Computed values

orthorhombic Cd₂SnGeN₄ [Pmn2₁]
functional: DFT (r2SCAN)
net spin moment: 0.00 μB/atom

orthorhombic palladium dioxide [Pnnm]
functional: DFT (r2SCAN)
net spin moment: 0.00 μB/atom